When K2NiF4-type Sr2FeO4 is calculated with r²SCAN+U, the mean Bader charge (Sr) is 1.59 e, the mean Bader charge (Fe) is 1.94 e and the mean Bader charge (O) is -1.28 e.
We ran r²SCAN on YNi3Zn9 (space group C2/m) and found that its plasma frequency is 4.18 eV, its rms Fermi velocity is 4.73 ×10⁵ m/s, its resistivity times mean free path is 14.2 ×10⁻¹⁶ Ω m², its lowest plasma frequency is 3.93 eV, its highest plasma frequency is 4.49 eV and its resistivity times mean free path along best axis is 12.8 ×10⁻¹⁶ Ω m².